Computed values

Crystal, Space group, System, Functional, Result, observed
BaSr3O8, Fmmm, -1% uniaxial strain along [001], evGW0@PBEsol, calculated smallest direct gap 5.216 eV, -
orthorhombic zinc telluride (ZnTe), "Pnma, no. 62", -, SCAN, calculated smallest direct gap 1.772 eV, ZnTe (F-43m): band gap = 2.26 eV (bulk)
rhombohedral C₄H₆N₄O₄, "R3̄, no. 148", -, HSE06+D3(BJ), calculated smallest direct gap 4.615 eV, -
rhombohedral ScZn₃AlO₆, "R3m, no. 160", under 1.5 GPa, GW (G₀W₀@r²SCAN), calculated smallest direct gap 4.185 eV, -
tetragonal BeAg₂GeS₄, "I4̄, no. 82", -, HSE06 hybrid DFT, calculated smallest direct gap 2.757 eV; median energy of the optical transitions 7.141 eV, -
monoclinic Se₂S, "P2₁, no. 4", "biaxial ε_∥ = -3.6%, (001) plane", MN15-L, calculated smallest direct gap 2.210 eV, -
BaZnO2, P3121, +2% uniaxial strain along [0001], HSE06 hybrid DFT, "calculated smallest direct gap 3.902 eV; energy relative to the unstrained cell 1.769 meV/atom; uniaxial stress, positive in tension 1.744 GPa", -
rhombohedral ordered Sc₀.₅Ga₀.₅N, "R3̄m, no. 166", -, GW (G₀W₀@HSE06), calculated smallest direct gap 4.318 eV, -